Calculated properties

With LAK on r²SCAN geometries, we obtain for an O atom (bonded to 3 Ga; 3.22 Å from the defect) at an O vacancy holding two H (charge 0; as two H on metals; the missing O was bonded to 3 Ga; nearest metals Ga at 1.9 Å, Ga at 2.0 Å, Ga at 2.1 Å, Ga at 3.7 Å and Ga at 3.9 Å) in amorphous indium-gallium oxide (1:5 In:Ga) (remark: such values missed their lab check; a learned potential made the glass) a ¹⁷O quadrupole coupling constant (C_Q) of 6.46 MHz.
With HSE06 (relaxed in HSE06) + transition-state theory with r²SCAN prefactors, we obtain for amorphous tin zinc oxide (Sn:Zn = 1:2 in atomic ratio) with interstitial hydrogen (site-averaged) (remark: a learned potential made the glass; not checked against measurements; in r2SCAN it would probably ionise first at some sites) a common logarithm of the jump frequency in s⁻¹ for the lowest-barrier H migration step among metal cations, charge state -1, at 100 °C of 0.2, a common logarithm of the jump frequency in s⁻¹ for the lowest-barrier H migration step among metal cations, charge state -1, at 250 °C of 3.9 and a common logarithm of the jump frequency in s⁻¹ for the lowest-barrier H migration step among metal cations, charge state -1, at 400 °C of 5.9.
Calculations on Al on Hf's site next to Sn on Hf's site in monoclinic HfO2 (space group P21/c) (charge 0, spin 1/2, about C1 symmetry, nucleus: O with 1 Al at 1.85 Å and 2 Hf at 2.04 to 2.13 Å, 2.64 Å from the atom with the most spin) with r²SCAN on HSE06 geometries (remark: a lower, rearranged state exists) yield an eQV_zz/h at the ¹⁷O nucleus of -0.85 MHz and an integrated spin magnetization in the atom's Voronoi volume of 0.055 electrons.
With r2SCAN meta-GGA, we obtain for an O vacancy near the monoclinic-HfO$_2$(001)/amorphous-SiO$_2$ interface (within monoclinic HfO$_2$, 1.5 Å away from interface no. 1) (remark: one site in one model; one charge is only metastable; the defect moves or rebonds away from this site; its rebonding leaves an atom further out short of a bond; the same calculation in HSE06 missed its lab check) a (0/-1) charge transition level above the VBM of monoclinic HfO$_2$ of 4.86 eV and a (0/-2) charge transition level above the VBM of monoclinic HfO$_2$ of 4.68 eV.
With harmonic transition-state theory on rev-vdW-DF2, we obtain for the reaction NiCpN* → Ni(Cp)* + N* on Al-terminated Ni2Al3(10-11) (remark: this method missed its lab check on barriers) a 200 °C forward rate constant, log10(k/s⁻¹) of 8.0, a 300 °C forward rate constant, log10(k/s⁻¹) of 8.9, a 400 °C forward rate constant, log10(k/s⁻¹) of 9.5 and a log10 of the reverse rate coefficient in s⁻¹ per surface site at 300 °C, for unit coverages of the reacting species of -6.3.
Calculations on thermal ALD of Co on Co(0001) from Co(EtCp)2, then H2O (doses: 10 Pa for 2 s then 100 Pa for 10 s, with 5 s purges) with a mean-field microkinetic model on rev-vdW-DF2 (worse than guessing on published processes) (remark: this model missed its lab check; may miss an oxide, with no Hubbard U; the model has no sink for the precursor's carbon, so any that stays limits growth; saturation is unsure, as dense layers rebuild the surface; self-limited growth) yield a net Co deposition per ALD cycle at 300 °C of 1.4 atoms/nm² and a net Co deposition per ALD cycle at 400 °C of 1.2 atoms/nm².
Calculations on the gas-phase ion-pair formation e⁻ + Ru(MeCp)(NH2) → Ru(NH2)⁺ + MeCp⁻ + e⁻ with CCSD(T)//ωB97X-D3(BJ) (remark: not checked against measurements; some of this molecule's thresholds have a large triples correction) yield a thermochemical reaction threshold ΔE(0 K) of 10.53 eV.
Calculations on an In atom (bonded to 6 O; 3.12 Å from the defect) at an O vacancy (charge 0; the missing O was bonded to 1 In and 2 Zn; nearest metals Zn at 1.6 Å, Zn at 1.6 Å, In at 1.8 Å, In at 3.1 Å and In at 3.6 Å) in amorphous indium-zinc oxide (5:1 In:Zn) with r2SCAN meta-GGA (remark: not checked against measurements; a learned potential made the glass; with the core hole its sign may differ) yield an In 1s binding energy shift without final-state effects, relative to the In average in the defect-free film of 0.12 eV and an In 1s binding energy shift in the initial-state approximation, relative to the same atom without the defect of -0.06 eV.
With HSE06 ΔSCF on r²SCAN geometries, we obtain for a Zn atom (neighbours O at 2.02, 2.06, 2.07 and 2.12 Å; H at 1.72 Å; nearest metal Zn at 2.82 Å; 1.72 Å from the defect) at an O vacancy with one H 4.4 Å away (charge +1; as H on metal; the missing O was bonded to 2 Ga and 1 Zn; the metals nearest to the vacant site are Ga at 1.8 Å, Ga at 2.0 Å, Zn at 2.7 Å, Zn at 2.9 Å and Zn at 3.2 Å) in amorphous InGaZnO4 (cooled at 3 K/ps) (remark: not checked against measurements; a learned potential made the glass; without the cell's charged background, about 0.2 eV higher per unit of positive charge) a Zn 2p core-level binding energy shift relative to the Zn average in the defect-free film of -0.12 eV.
Calculations on an O atom (bonded to 1 In, 1 Ga and 2 Zn; 3.17 Å from the defect) at an O vacancy (charge 0; the missing O was bonded to 2 In and 2 Zn; nearest metals Zn at 1.6 Å, Zn at 1.7 Å, In at 2.0 Å, In at 2.3 Å and Ga at 3.3 Å) in amorphous phase of In-Ga-Zn-O with 5:1:3 cation stoichiometry with HSE06 on r²SCAN geometries (remark: such values missed their lab check; a learned potential made the glass; the structure isn't a minimum in HSE06) yield a ¹⁷O quadrupole coupling constant (C_Q) of -2.11 MHz.
Calculations on a Ga atom (bonded to 4 O; 3.60 Å from the defect) at interstitial H (charge -1; as H on metal; nearest metals Ga at 1.6 Å, Zn at 2.7 Å, Ga at 3.1 Å, Ga at 3.2 Å and Zn at 3.3 Å) in amorphous phase of In-Ga-Zn-O with 1:4:1 cation stoichiometry with HSE06 on r²SCAN geometries (remark: such values missed their lab check; a learned potential made the glass; usually not the lowest form at this charge; the sign means little, as η is near 1) yield a C_Q(⁷¹Ga) of 13.3 MHz.
Calculations on aluminum-site manganese in ScAl$_7$N$_8$ (space group Cm, monoclinic) (chemically ordered alloy, 2a site, 4 N neighbors, mean bond length 1.91 Å, elemental reservoirs) with HSE06 hybrid DFT (remark: a hybrid suits this metal reservoir poorly; not checked against measurements) yield a midgap formation energy of 2.19 eV, a ground-state defect charge for E$_F$ − E$_V$ = E$_g$/2 of -1 e, a formation energy (charge +2, Fermi level at VBM) of 0.56 eV, a formation energy (charge +1, Fermi level at VBM) of 1.28 eV, a formation energy (charge 0, Fermi level at VBM) of 2.77 eV and a formation energy (charge -1, Fermi level at VBM) of 4.87 eV.
Calculations on phosphorus trapped by the silicon vacancy in CoSi (space group P2$_1$3, cubic) (7 Co and 6 Si around P, counting Si vacancy formation relative to pure Si, P supplied by PH$_3$ with loss of H$_2$) with RPBE on rescaled r²SCAN geometries (remark: not checked against measurements) yield an energy of solution ΔE$_{sol}$ (ZPE not included) of 0.66 eV and an impurity solution energy after r2SCAN zero-point correction of 0.49 eV.
Calculations on sulfur-site carbon in tungstenite (WS$_2$) (space group P6$_3$/mmc, hexagonal) (spin state with total moment 0 μB for defect charge 0 and 1 μB for defect charge -1) with HISS (remark: such values missed their lab check) yield an E(q = 0, R$_{eq}$ of q = -1) − E(q = 0, R$_{eq}$ of q = 0) of 0.11 eV, a dimensionless Huang–Rhys coupling constant S for the defect relaxing in charge state 0 from its charge -1 geometry of 3.8, a ħΩ (charge 0, 0/-1 configuration coordinate) of 30 meV, an E(q = -1, R$_{eq}$ of q = 0) − E(q = -1, R$_{eq}$ of q = -1) of 0.13 eV, a dimensionless Huang–Rhys coupling constant S for the defect relaxing in charge state -1 from its charge 0 geometry of 4.0 and a ħΩ (charge -1, 0/-1 configuration coordinate) of 34 meV.
With RPBE, we obtain for carbon atom occupying an interstitial hole at the Σ3 (111)[1-10] symmetric tilt CSL boundary in CsCl-structure NiAl (areal solute density 1/0.57 nm⁻²) (remark: not checked against measurements; the fracture surfaces are metastable) a Rice-Wang embrittlement energy per solute atom, signed negative for embrittlers and positive for cohesion enhancers, solute not redistributed after cleavage of -0.18 eV.
With DD-PBE0, we obtain for self-trapped holes (a peroxide at charge +2) in amorphous Ga-Zn oxide (Ga:Zn = 1:1) (on atoms within a few Å of an O site at the VBM, initially bonded to Ga (1.85 Å), Zn (1.92 Å) and Zn (2.04 Å)) (remark: a learned potential made the glass; not checked against measurements, and a related check on crystals missed; a single hole may be bound too weakly; one site in one model; a lower form of another sort isn't counted) a (2+/+) thermodynamic transition level below the conduction band edge of 1.70 eV, a (+/0) thermodynamic transition level below the conduction band edge of 3.48 eV, a (2+/+) thermodynamic transition level above the valence band edge of 2.71 eV and a (+/0) thermodynamic transition level above the valence band edge of 0.93 eV.
Calculations on Ag (space group Fm-3m, cubic) (sheared along [-1-12] on (111), cell otherwise free to relax) with r2SCAN meta-GGA (remark: past the first instability in r2SCAN) yield a relative volume change at 14% shear strain of 0.9 %, a relative volume change at 17.5% shear strain of 1.4 %, a relative volume change at 21% shear strain of 2.0 %, a relative volume change at 24.5% shear strain of 2.7 %, a relative volume change at 28% shear strain of 3.5 % and a relative volume change at 31.5% shear strain of 4.2 %.
Calculations on the protolytic ligand substitution of Sn(CH$_3$)$_4$(g) with CH$_3$C(O)OH(g) that produces Sn(CH$_3$C(O)O)(CH$_3$)$_3$(g) and releases CH$_4$(g) with PBE0-D3(BJ)//ωB97X-D3(BJ) (remark: the same calculation in ωB97M-V missed its lab check on activation energies) yield a ΔH‡ (298 K, singlet path, vs. separated reactants) of 93.5 kJ/mol.
Calculations on gaseous RhBr4 (name: rhodium tetrabromide) with binary-encounter-Bethe (BEB) theory on G0W0 levels//ωB97X-D3(BJ) (remark: not checked against measurements) yield a Maxwellian EII rate coefficient at kT_e = 2 eV of 7.7e-16 m³/s, a Maxwellian EII rate coefficient at kT_e = 3 eV of 6.2e-15 m³/s, a Maxwellian EII rate coefficient at kT_e = 5 eV of 3.8e-14 m³/s and a Maxwellian EII rate coefficient at kT_e = 10 eV of 1.8e-13 m³/s.
With HSE06-D3(BJ)//r²SCAN+rVV10, we obtain for the reaction Cu(OH)2* → Cu vacancy + Cu(OH)2(g) at a top Cu atom (originally bonded to 4 Cl) on CuCl$_2$ (001) surface (in-plane supercell area: 1.67 nm2) (remark: not checked against measurements; a lower magnetic state may exist; a structure isn't fully relaxed; its electronic state is in doubt) an E$_{des}$ of the etch product of 4.28 eV.
Calculations on a defect pair of oxygen-site fluorine and lanthanum-site zirconium in hexagonal La$_2$O$_3$ (charge +1, spin 1/2, on the O site with 6 La at a mean 2.73 Å, about C1 symmetry, nucleus: O with 1 Zr at 2.14 Å and 3 La at 2.31 to 2.37 Å, 2.14 Å from the atom with the most spin) with PBEsol on HSE06 geometries yield an isotropic hyperfine parameter a for ¹⁷O of -3.03 MHz, an anisotropic ¹⁷O hyperfine coupling constant b (A∥ = a + 2b) of -5.39 MHz and an integrated spin magnetization in the atom's Voronoi volume of 0.066 electrons.
Calculations on SiH$_2$I$_2$ on Cl-terminated Si$_{0.5}$Ge$_{0.5}$(100)-(2×1), with one Cl per dimer atom (molecular adsorbate, areal density 0.82 nm⁻²) with r²SCAN+rVV10 (remark: one random arrangement of the alloy; at best metastable, as a reacted form is lower in r2SCAN+rVV10) yield a deformation energy of the substrate of 0.00 eV, an adsorbate deformation energy of 0.00 eV, an interaction term of the adsorption energy, with adsorbate and surface in their deformed geometries of -0.33 eV, a ΔE$_c$,nl on adsorption (nonlocal dispersion term) of -0.24 eV, a change in zero-point vibrational energy on adsorption of 0.01 eV and a highest harmonic wavenumber of the adsorbate of 2264 cm-1.
Calculations on a free-standing [0001] NW (diameter 0.48 nm) of NbSi$_2$ (space group P6$_2$22, hexagonal) (longitudinal transport at 300 K, one 8-atom Nb$_3$Si$_5$ unit per period) with PBEsol + non-self-consistent spin-orbit coupling on rescaled r²SCAN geometries (remark: not checked against measurements; partly reconstructed from the ideal cut; very sensitive to the Fermi level) yield a ballistic quantum conductance at ΔE$_F$ = -0.2 eV of 0.808 G₀, a ballistic quantum conductance at ΔE$_F$ = -0.1 eV of 0.995 G₀, a ballistic quantum conductance at ΔE$_F$ = +0.1 eV of 1.73 G₀ and a ballistic quantum conductance at ΔE$_F$ = +0.2 eV of 2.79 G₀.
Calculations on gaseous Pt(OAc)2 (name: bis(acetato)platinum) with binary-encounter-Bethe (BEB) theory on G0W0 levels//ωB97X-D3(BJ) (remark: not checked against measurements) yield a total electron ionization cross section at 70 eV of 22.5 Å², a total electron ionization cross section at 100 eV of 22.5 Å², a total electron ionization cross section at 200 eV of 18.7 Å², a total electron ionization cross section at 500 eV of 11.5 Å² and a total electron ionization cross section at 1000 eV of 7.06 Å².
With PBEsol ΔSCF on r²SCAN+rVV10 geometries, we obtain for a C atom (bonded to H, 2 C and Ga; one of 3 alike) of intact adsorbed Ga(iPr)3 on silanol-terminated SiO$_2$ (α-cristobalite, (101) face) with 4.9 single ≡Si–OH sites per nm² (at a coverage of 0.61/nm²) (remark: not checked against measurements) a core-level C 1s binding-energy shift (relative to C bonded to H, 2 C and Ga in gaseous Ga(iPr)3) of -0.67 eV.
With PBE0-D3(BJ)//ωB97X-D3(BJ), we obtain for Sn(CH$_3$)$_4$ + NH$_2$ → Sn(CH$_2$)(CH$_3$)$_3$ + NH$_3$ (abstraction, gas phase) (remark: the same calculation in ωB97M-V missed its lab check on activation energies) an enthalpic barrier at 298 K from infinitely separated reactants along the doublet reaction path of 18.4 kJ/mol.
With LAK on r²SCAN geometries, we obtain for a Zn atom (bonded to 5 O; 3.78 Å from the defect) at an O vacancy holding one H (charge -1; as H on metal; the missing O was bonded to 1 Ga and 2 Zn; nearest metals Ga at 1.6 Å, Zn at 1.7 Å, Zn at 2.3 Å, Zn at 3.1 Å and Zn at 3.2 Å) in amorphous phase of In-Ga-Zn-O with 1:1:4 cation stoichiometry (remark: such values missed their lab check; a learned potential made the glass; metals trap two of the electrons, and in HSE06 such forms are almost never as stable as charge +1) an electric quadrupole interaction constant C_Q(⁶⁷Zn) of -15.6 MHz.
Calculations on TiN (space group Fm-3m, cubic) (sheared along [11-2] on (111), cell otherwise free to relax) with r2SCAN meta-GGA (remark: past the first instability in r2SCAN) yield a strain along the plane normal under 38.5% shear of 11.5 %, a strain along the plane normal under 42% shear of 13.2 %, a strain along the plane normal under 45.5% shear of 15.0 %, a strain along the plane normal under 49% shear of 16.9 % and a strain along the plane normal under 52.5% shear of 19.1 %.
Calculations on germanium-site lithium in alpha-quartz GeO$_2$ (space group P3$_1$21, trigonal) with r2SCAN meta-GGA yield an unpaired-spin count for q = +3 of 0.0, an unpaired-spin count for q = +2 of 1, an unpaired-spin count for q = +1 of 0.0, an unpaired-spin count for q = 0 of 1, an unpaired-spin count for q = -1 of 0.0 and an unpaired-spin count for q = -2 of 1.
With r2SCAN meta-GGA, we obtain for a Ga atom (neighbours O at 1.79, 1.82 and 1.84 Å; H at 1.63 Å; nearest metal In at 3.06 Å; 1.63 Å from the defect) at interstitial H (charge -1; as H on metal; nearest metals Ga at 1.6 Å, In at 1.9 Å, Ga at 2.9 Å, Ga at 3.3 Å and In at 3.6 Å) in amorphous In-Ga oxide (In:Ga = 1:2) (remark: not checked against measurements; a learned potential made the glass; usually not the lowest form at this charge; without the cell's charged background, about 0.2 eV higher per unit of positive charge; with the core hole its sign may differ) a Ga 1s binding energy shift without final-state effects, relative to the Ga average in the defect-free film of -0.32 eV and a Ga 1s binding energy shift in the initial-state approximation, relative to the same atom without the defect of 0.11 eV.
Calculations on the second intermediate in the aqueous cleavage of the B-O bond of B(OH)2-OSi(OH)3 (a cluster model of borosilicate glass) by HF (4 further explicit waters, etchant at 1 mol/L, associative path; at this point: adduct) with ωB97M-V/SMD//B3LYP-D4 yield a B-O Wiberg bond order (bond to the leaving group) of 0.53, a central B atomic charge (IAO) of 0.97 e, an IAO partial charge of the leaving oxygen atom of -0.78 e and a B–F Wiberg index for the newly created bond of 0.72.
With B3LYP-D4/C-PCM, we obtain for the second transition state in the aqueous cleavage of the Ti-N bond of TiF3-NH2 (a cluster model of the oxidised surface of a nitride of Ti) by H2O2 (keeping its O-O bond) (3 further explicit waters, etchant at 1 mol/L, a path on which the metal first binds the new group; at this point: 3 H transfers) a Ti(central)–N(leaving) bond length of 2.245 Å and an imaginary frequency magnitude of 542 cm-1.